{"formula": "ilmenite-type ZnSiO3", "case": "+2.4% uniaxial strain along [0001]", "xc": "rigid-ion Morse (force field)", "energy relative to the unstrained cell [meV/atom]": 5.554, "uniaxial stress, positive in tension [GPa]": 8.090}
{"formula": "Ba3Ti2O7", "sg": "Imm2", "case": "-3% biaxial strain in the (010) plane", "xc": "DFT (PBEsol)", "energy relative to the unstrained cell [meV/atom]": 22.14, "mean in-plane stress, positive in tension [GPa]": -9.193}
{"formula": "stannite Cu2ZnSnSe4", "case": "+6.75% shear strain between [110] and [001]", "xc": "DFT (PBEsol)", "energy relative to the unstrained cell [meV/atom]": 11.32, "shear stress [GPa]": 2.362}
{"formula": "TaZn7", "sg": "Fm-3m", "case": "+3% uniaxial strain along [111], other dimensions held", "xc": "r2SCAN meta-GGA", "remark": "doubtful", "energy relative to the unstrained cell [meV/atom]": 7.117}